{"formula": "AlZnY2", "sg": "Imm2", "xc": "DFT (LDA)", "density of states within about 0.2 eV of the Fermi level [states/eV per atom]": 0.872, "mean Fermi velocity [10⁵ m/s]": 2.758}
{"formula": "CaLaAgGa", "sg": "F-43m", "case": "on the lattice of CaLaCuGa", "xc": "DFT-HSE06", "remark": "without LO-TO splitting", "highest zone-center phonon frequency [cm-1]": 184}
{"formula": "SnSi9", "sg": "I-4", "xc": "DFT-PBEsol", "elastic constant C13 [GPa]": 58.32, "elastic constant C33 [GPa]": 143.5, "elastic constant C44 [GPa]": 67.74, "Poisson's ratio (Hill average)": 0.233, "Vickers hardness (empirical estimate) [GPa]": 8.458, "longitudinal speed of sound in a polycrystal [km/s]": 7.443}
{"formula": "Mg3SSe2", "sg": "Immm", "xc": "DFT-PBEsol", "calculated band gap [eV]": 1.95}
{"formula": "zircon-type LuPO4", "sg": "I41/amd", "case": "+1.5% uniaxial strain along [001]", "xc": "HSE06+BSE", "remark": "doubtful", "binding energy of the lowest direct exciton [eV]": 1.976, "energy of the lowest bright exciton [eV]": 5.994, "refractive index at 589 nm with excitons": 1.868, "expt.": "unstrained LuPO4 (I41/amd): refractive index 1.675 (at 589 nm, in the basal plane)"}
{"formula": "ZnAuY4", "sg": "P4/mmm", "xc": "MACE-MPA-0 (machine-learned potential)", "formation energy [eV/atom]": -0.39}
{"formula": "MgGeSe2", "sg": "P-3m1", "xc": "DFT-PBEsol", "elastic constant C13 [GPa]": 40.33, "elastic constant C33 [GPa]": 121.9, "elastic constant C44 [GPa]": 43.62, "Poisson's ratio (Hill average)": 0.260, "longitudinal speed of sound in a polycrystal [km/s]": 4.799, "transverse speed of sound in a polycrystal [km/s]": 2.733}
{"formula": "Ge5Si", "sg": "I-4m2", "xc": "DFT-r2SCAN", "lattice constant a [Å]": 3.982, "lattice constant c [Å]": 16.89, "density [g/cm³]": 4.851, "mean distance to the nearest neighbour [Å]": 2.431}
{"formula": "Zn2Be3Se5", "sg": "R3m", "xc": "r²SCAN+rVV10", "formation energy [eV/atom]": -0.86}
{"formula": "Rb4KH5", "sg": "R-3m", "xc": "AM05", "remark": "doubtful: it includes the strain energy of another functional's geometry", "formation energy [eV/atom]": -0.15}
{"formula": "Pd2InAl", "sg": "P4/mmm", "xc": "DFT-PBEsol", "phonon-limited resistivity at 300 K [μΩ cm]": 9.0}
{"formula": "Ir5Si", "sg": "Cmmm", "xc": "PET-OMat-S (machine-learned potential)", "shear modulus (Hill average) [GPa]": 117.8, "Young's modulus (Hill average) [GPa]": 312.9, "Poisson's ratio (Hill average)": 0.329, "longitudinal speed of sound in a polycrystal [km/s]": 4.893, "transverse speed of sound in a polycrystal [km/s]": 2.472, "elastic Debye temperature [K]": 340.7}
{"formula": "B2S2O9", "sg": "C2", "xc": "rVV10", "volume [Å³/atom]": 10.8}
{"formula": "ZnMgO2", "sg": "R3m", "case": "-3% strain applied along the [11-20] axis", "xc": "rigid-ion Morse (force field)", "energy relative to the unstrained cell [meV/atom]": 3.388, "uniaxial stress, positive in tension [GPa]": -3.167}
{"formula": "AlInCaF6", "sg": "P312", "xc": "optPBE-vdW", "volume [Å³/atom]": 17.4}
{"formula": "Ti2TaCd", "sg": "Fm-3m", "xc": "DFT-HSE06", "remark": "doubtful: it includes the strain energy of another functional's geometry", "formation energy [eV/atom]": 0.21}